Calculated properties

We ran HISS on an O vacancy with 2 N in place of 2 O beside it near the interface of amorphous Al2O3 on amorphous InGaZnO4 (2.4 Å into the amorphous InGaZnO4 from interface 1) (remark: one site in one model; a nearby site is lower; a lower state of another sort isn't counted; a lower structure may be missing; the defect moves or rebonds away from this site; includes a wider rearrangement of the stack; not checked against measurements) and found that its passivation reaction energy (negative if exothermic) exchanging atoms with N2 molecules and O2 molecules (Fermi level at mid-gap of amorphous InGaZnO4) is 3.74 eV.
When an O vacancy with 2 N in place of 2 O beside it near the interface of amorphous Al2O3 on amorphous InGa3Zn2O8 (0.7 Å into the amorphous Al2O3 from interface 1) is calculated with DFT-HSE06 (remark: one site in one model; a lower structure may be missing; not checked against measurements), the passivation reaction energy (negative if exothermic) exchanging atoms with N2 molecules and O2 molecules (Fermi level at mid-gap of amorphous InGa3Zn2O8) is 8.58 eV.